Simulation summary

With HSE06 on r2SCAN geometries, we obtain for 4H-SiC (P63mc) with Pb on 2.78% of the C sites (1.3×10²¹ cm⁻³) (periodic array of neutral dopants, site beside 4 Si (hexagonal), at the undoped r2SCAN lattice, site symmetry 3m, no spin-orbit coupling) (remark: not checked against measurements; another form is close in energy, and other methods may prefer it) a theoretical mean energy of the third-lowest impurity band in the gap (above the valence band edge) of 1.62 eV, a theoretical bottom of the third-lowest impurity band in the gap (above the valence band edge) of 1.23 eV, a theoretical top of the third-lowest impurity band in the gap (above the valence band edge) of 1.85 eV, a filling of the third-lowest impurity band in the gap of 100 %, a share on Pb of the third-lowest impurity band in the gap of 32 % and a share on Pb's neighbors of the third-lowest impurity band in the gap of 22 %.